DFT results

* FeSiZr<sub>2</sub> [Amm2]: r2SCAN meta-GGA states at the Fermi level 0.56 per eV per atom
* RbMgAlS3 [Cmcm]: r2SCAN meta-GGA volume 24.3 Å³/atom
* BaGa<sub>4</sub>Pt<sub>2</sub>Rh [R-3m]: r2SCAN meta-GGA electrons per atom (filled shells, Ga 4s) 1.2, band centre from the Fermi level (filled shells, Ga 4s) -6.78 eV, electrons per atom (filled shells, Ga 4p) 2.2, band centre from the Fermi level (filled shells, Ga 4p) -3.75 eV
* AgCl<sub>8</sub>Hg<sub>2</sub>Rb<sub>3</sub> [P-3m1]: r²SCAN+rVV10 shifted to the HSE06 gap calculated onset above band gap 0.33 eV, onset of direct absorption at 10 per μm 3.59 eV, direct absorption at 589 nm 0.00 per μm, efficiency of an ideal solar cell 0.5 μm thick by direct absorption 5.2 %
* AgMn<sub>4</sub>Se<sub>8</sub> [F-43m]: r2SCAN meta-GGA calculated band gap 0.00 eV
* ZnIn2S4 [R3m]: r²SCAN+rVV10 shifted to the HSE06 gap refractive index at long wavelengths 2.58, electronic permittivity 6.66, refractive index at 589 nm 2.81, birefringence at long wavelengths 0.181, birefringence at 589 nm 0.415, onset of direct absorption at 1 per μm 1.68 eV; vs lab value: ZnIn2S4 (phase not stated): electronic permittivity = 6 (in the basal plane, 300 K, uniaxial (non-spinel) modification, infrared)
* MgNb<sub>4</sub>O<sub>10</sub> [P1]: r2SCAN meta-GGA field gradient Vzz (Mg) 1.46 ×10²¹ V/m², field gradient's asymmetry (Mg) 0.65, quadrupole coupling size (Mg) 7.02 MHz, highest NQR line (Mg) 1.97 MHz
* AuGe<sub>3</sub>La<sub>2</sub>Rh<sub>4</sub> [P-4m2]: r2SCAN meta-GGA states at the Fermi level per eV per atom of its element (La 5d) 0.52, states at the Fermi level per eV per atom of its element (La 4f) 0.080, states at the Fermi level per eV per atom of its element (Rh 4d) 0.46, states at the Fermi level per eV per atom of its element (Au 5d) 0.14, states at the Fermi level per eV per atom of its element (Ge 4s) 0.054, states at the Fermi level per eV per atom of its element (Ge 4p) 0.39
* Au<sub>2</sub>CaY<sub>2</sub> [P4/mbm]: r2SCAN meta-GGA energy of formation -0.75 eV/atom
* MoNb<sub>14</sub>V [P4/mmm]: r2SCAN meta-GGA electrons per atom (filled shells, Nb 4d) 4.2, band centre from the Fermi level (filled shells, Nb 4d) -1.72 eV, electrons per atom (filled shells, V 3d) 3.7, band centre from the Fermi level (filled shells, V 3d) -1.40 eV, electrons per atom (filled shells, Mo 4d) 5.2, band centre from the Fermi level (filled shells, Mo 4d) -1.91 eV
* Fr2TlCuF6 [Fm-3m]: r2SCAN meta-GGA electrons per atom (filled shells, Tl 6s) 1.8, band centre from the valence band top (filled shells, Tl 6s) -2.49 eV, electrons per atom (filled shells, Tl 6p) 0.5, band centre from the valence band top (filled shells, Tl 6p) -4.34 eV, electrons per atom (filled shells, Cu 3d) 8.7, band centre from the valence band top (filled shells, Cu 3d) -3.70 eV
* CoSbSe [P213]: r2SCAN meta-GGA nearest neighbours (Co–Se) 2.45 Å, nearest neighbours (Co–Sb) 2.53 Å